DFT results

Ca2ScPt4Si3 [P-4m2]
functional: r2SCAN meta-GGA
mean Bader charge (Ca): 1.43 e
mean Bader charge (Sc): 1.57 e
mean Bader charge (Pt): -1.58 e
mean Bader charge (Si): 0.62 e

V$_2$ZnBa$_2$O$_8$ [P2$_1$/c]
functional: r2SCAN meta-GGA
mean electron effective mass: 5.10 electron masses

Cu$_5$Fe [Amm2]
functional: r2SCAN meta-GGA
electrons per atom (filled shells, Fe 3d): 6.7
band centre from the Fermi level (filled shells, Fe 3d): -3.13 eV
electrons per atom (filled shells, Cu 3d): 9.8
band centre from the Fermi level (filled shells, Cu 3d): -3.12 eV

MgTlRbBr$_6$ [P312]
functional: HSE06 hybrid DFT
theoretical least direct gap: 2.70 eV
theoretical band gap with spin-orbit coupling: 2.55 eV
theoretical least direct gap with spin-orbit coupling: 2.57 eV

Y$_6$CP$_2$Te$_3$ [C2/m]
functional: r2SCAN meta-GGA
mean Bader basin volume (Y): 15.8 Å³
mean Bader basin volume (C): 23.6 Å³
mean Bader basin volume (P): 31.4 Å³
mean Bader basin volume (Te): 38.7 Å³

RbTlPdCl4 [Pmmm]
functional: HSE06 hybrid DFT
theoretical least direct gap: 2.80 eV
theoretical band gap with spin-orbit coupling: 2.67 eV
theoretical least direct gap with spin-orbit coupling: 2.79 eV

BeHCl [Cmc2$_1$]
functional: r2SCAN+rVV10
nearest neighbours (Be–H): 1.42 Å
nearest neighbours (Be–Cl): 2.02 Å

AuGe$_2$Se$_2$ [C2/m]
functional: r2SCAN+rVV10
electrons per atom (filled shells, Au 5d): 9.6
band centre from the Fermi level (filled shells, Au 5d): -4.45 eV
electrons per atom (filled shells, Ge 4s): 1.6
band centre from the Fermi level (filled shells, Ge 4s): -8.17 eV
electrons per atom (filled shells, Ge 4p): 2.4
electrons per atom (filled shells, Se 4p): 4.3

NpY$_2$Li$_3$Se$_6$ [C2/m]
functional: HSE06 hybrid DFT
theoretical band gap: 1.70 eV

PrFe4As12 [Im-3]
functional: r2SCAN meta-GGA
highest NQR line (As): 58.4 MHz

C$_{24}$H$_{32}$CuN$_4$O$_6$ [P$\bar{1}$]
functional: r2SCAN+rVV10
effective density of valence states at 300 K: 5e+20 per cm³
distance to the next valence band of its spin: 0.48 eV
distance to the valence top of the other spin: 0.38 eV

MnCu$_2$TlCl$_8$ [P$\bar{1}$]
functional: r2SCAN+U+rVV10
theoretical band gap: 0.39 eV

Ac$_2$KCl$_7$ [R$\bar{3}$m]
functional: r2SCAN+rVV10
mean electron effective mass: 1.70 electron masses

Sc2HfTiP4 [P2/m]
functional: r2SCAN meta-GGA
elastic constant (C46): 29.4 GPa

C$_{15}$H$_{17}$N$_3$O$_4$S [P2$_1$]
functional: r2SCAN+rVV10
energy above hull: 296 meV/atom
cohesive energy: 4.75 eV/atom
density: 1.51 g/cm³

V3W3Si2 [R32]
functional: r2SCAN meta-GGA
field gradient Vzz (Si): 0.16 ×10²¹ V/m²
field gradient's asymmetry (Si): 0.00